Within HSE06, the (11-20) surface of Sr₂CoCuP₂ [P-6m2] (5.9 Å film) (remark: doubtful: it includes the strain energy of another functional's geometry) is found to have a surface energy γ of 0.66 J m⁻².

SrSiS₃ [Pm-3m] was studied in r²SCAN, where its average volume per atom equals 20.2 A^3/atom.

Fᵢ⁰ in ordered PbS₀.₃₇₅Se₀.₃₇₅Te₀.₂₅ [Pm] (32-atom cell) was studied in HSE06 (remark: doubtful: the cells may differ in a second way, such as a distortion that only some of them made, so their differences needn't come from the stated change), where its theoretical largest eigenvalue gap in the neighborhood of the Fermi level equals 0.899 eV and its theoretical E_LUMO − E_HOMO equals 0.000 eV.

Within r2SCAN+rVV10, HfMoZr₂Se₈ [C2/m] is found to have a calculated density of 6.285 g cm⁻³, an average nearest-neighbor distance of 2.618 Å, a lattice parameter a of 12.36 Å, a unit-cell edge length b of 7.335 Å, a unit-cell edge length c of 8.857 Å and a β (conventional cell) of 134.3 degrees.

Within SevenNet-l3i5 (machine-learned potential), the (001) surface of Zr2TiN2 [C2/m] (11.3 Å film) is found to have a surface energy γ of 1.35 J m⁻².

Within HSE06, the (110) surface of WIr2Al [P4/mmm] (10.0 Å film) is found to have a mean density of states in a window of roughly ±0.2 eV centred on EF of 0.474 states/eV per atom.

Within HSE06, K_Na in RbNaS [P4/nmm] (1 in 8) is found to have a theoretical largest eigenvalue gap in the neighborhood of the Fermi level of 3.357 eV and a theoretical E_LUMO − E_HOMO of 3.357 eV.

B_Si in CaIrO3-type MgSiO₃ (1 in 12) was studied in r²SCAN, where its substitutional energy equals 5.17 eV.

The (110) surface of CsUAgSe₃ [Cmcm] (12.1 Å film) was studied in MACE-MPA-0 (machine-learned potential), where its surface energy γ equals 0.40 J m⁻².

Within PET-MAD-S 1.6 (machine-learned potential), the (100) surface of LaRu2GeSi [I4mm] (4.2 Å film) is found to have a surface energy γ of 1.92 J m⁻².

Within PBEsol, Rb3ScF6 [Fm-3m] is found to have a formation enthalpy of -3.28 eV atom⁻¹.

A sheet of WSnS2Te2 [Cm] (2 layers) was studied in rVV10, where its theoretical energy band gap equals 0.00 eV.

Within HSE06, Ba2PtInO6 [Fm-3m] is found to have a mean density of states in a window of roughly ±0.4 eV centred on EF of 0.526 states/eV per atom.

The (110) surface of Y₄ScAg₅ [P4/mmm] (5.0 Å film) was studied in HSE03 (remark: doubtful: it includes the strain energy of another functional's geometry), where its surface energy γ equals 1.04 J m⁻².

Within r²SCAN, Y5PdAl4 [P4/mmm] is found to have a lattice parameter a of 3.574 Å and a unit-cell edge length c of 18.02 Å.

Within PBEsol+DMFT, TiCo₂P₂ [P-3m1] is found to have a maximum long-time d-shell magnetic moment in the paramagnetic phase of 0.167 μB and a max. instantaneous d moment of 1.605 μB.

BaSrGe3 [C2/c] was studied in HSE06, where its mean density of states in a window of roughly ±0.4 eV centred on EF equals 0.408 states/eV per atom.

Zn substituting for Ga in BiGaTeO6 [P312] (1 in 6) was studied in r2SCAN+D3(BJ), where its substitutional energy equals 2.84 eV.

Within PBEsol, V_N⁰ in MnWN₂ [P6₃/mmc] (32-atom cell) (remark: doubtful) is found to have a total magnetization of the cell of 18.75 μB.

Within r²SCAN, Cd_Ga (site 4 of 4) in ordered GaP₀.₈₇₅As₀.₁₂₅ [Fmm2] (1 in 24) (remark: doubtful) is found to have a substitutional energy of 1.48 eV.

Within r2SCAN+rVV10, V_Co⁰ in L21 HfCo₂Al (32-atom cell, from the pure elements) (remark: doubtful) is found to have an E_f of 1.26 eV.

Within PBEsol, the (100) surface of IrPd₂Zn₅ [I4/mmm] (9.7 Å film) is found to have a work function φ of 4.72 eV.

Within LDA, As_S in Ag₄TeO₄S [P2₁3] (1 in 4) (remark: doubtful: it includes the strain energy of another functional's geometry) is found to have a substitutional energy of 1.91 eV.

Within r2SCAN+rVV10, a sheet of MgGeF4 [P1] (2 layers) is found to have an electron band mass of 1.48 mₑ.

delta-Pd₂Al₃ was studied in rVV10, where its mean density of states in a window of roughly ±0.4 eV centred on EF equals 0.239 states/eV per atom.

Within r2SCAN+rVV10, a two-dimensional (2D) nanosheet of Ni₂PTe₂ [P6₃/mmc] (1 layer) is found to have a mean density of states in a window of roughly ±0.2 eV centred on EF of 0.482 states/eV per atom.

Within r²SCAN, the (110) surface of Cs2TiF6 [Fm-3m] (9.5 Å film) is found to have a theoretical lowest direct band-gap energy E_dir of 5.322 eV.

Within HISS, Sn_Ru in Ru₄Cu₃O₁₂ [Im-3] (25% Sn) is found to have a mean density of states in a window of roughly ±0.4 eV centred on EF of 0.133 states/eV per atom.

Na₄MgSi₂Se₆ [C2] was studied in HSE06, where its lattice parameter a equals 7.666 Å, its unit-cell edge length b equals 11.87 Å, its unit-cell edge length c equals 7.080 Å, its calculated density equals 3.478 g cm⁻³, its average nearest-neighbor distance equals 2.524 Å and its β (conventional cell) equals 106.6 degrees. When it is measured, the density is 3.506 g/cm³ (monoclinic, from X-ray cell).

Within r²SCAN, Heusler ScPd2Al [Fm-3m] is found to have an average volume per atom of 15.9 A^3/atom.

P_Se in Sc₂Se [P-3m1] (1 in 9) was studied in r²SCAN, where its substitutional energy equals 0.43 eV.

NiZrGeAs [P4/nmm] was studied in MACE-MPA-0 (machine-learned potential), where its elastic constant C44 equals 100.9 GPa, its ν (Hill average) equals 0.257, its polycrystalline longitudinal elastic wave velocity vl equals 5.686 km s⁻¹, its S-wave velocity of the polycrystalline material equals 3.251 km s⁻¹ and its elastic-constant Debye temperature TD equals 424.3 K.